DFT results

At the r2SCAN+rVV10 level, a neutral Te atom on Si's site in clean phosphorus-terminated silicon (001) surface, 2×1 (A = 2.36 nm² per surface cell) (remark: this method missed its lab check; includes a rearrangement of the surface) shows an E(layer 4, between dimer rows) − E(layer 9) of -0.34 eV.